Computed values

Task: estimate the rev-vdW-DF2 result for Al(CH3CH(CH2)CH3)(N(CH3)2) adsorbed on Al/Sc-terminated Al3Sc(111).
Answer: shortest bond from adsorbate Al to surface Al 2.63 Å, shortest bond from adsorbate Al to surface Sc 2.89 Å, shortest bond from adsorbate N to surface Sc 2.33 Å, Al-C bond length within the adsorbate 1.99 Å, longest C-C bond length within the adsorbate 1.54 Å and Al-N bond length within the adsorbate 1.93 Å

Q: What does scalar-relativistic r²SCAN give for a pair of neutral Te atoms in vacuum (lowest-energy state found, classical scattering from the repulsive branch, as a function of c.m. collision energy) (remark: not checked against measurements)?
A: The momentum-transfer cross section (at 100 eV) is 5.95 Å², the momentum-transfer cross section (at 300 eV) is 3.79 Å², the momentum-transfer cross section (at 1000 eV) is 2.14 Å² and the momentum-transfer cross section (at 3000 eV) is 1.14 Å².

Task: estimate the RPBE//rev-vdW-DF2 result for the reaction SiH3N(C(CH3)(NCH(CH3)2))(CH(CH3)2)* → iPr-amd* + SiH3* on Si-terminated NiSi2(111) (iPr-amd: N,N'-diisopropylacetamidinate) (remark: the reactant is unbound in this method, so this means little).
Answer: activation barrier from the adsorbed reactant 0.83 eV

Task: estimate the r²SCAN ΔSCF result for an added O atom (bonded to 5 Ti at 2.07 to 2.26 Å; in the electrode's outer plane) at O on N's site (in the electrode's outer plane) in a stack of amorphous HfO2 between TiN(001) electrodes with 5.2 more O per nm² (remark: atoms' shifts narrowly missed their lab check; one small model of the interface; the stack has a lower, rebuilt form; the shift's zero is unsure by a few tenths of an eV).
Answer: core-level O 1s binding-energy shift (relative to the mean line 3 to 5.5 Å from the metal in the amorphous HfO2 without the defect) 0.59 eV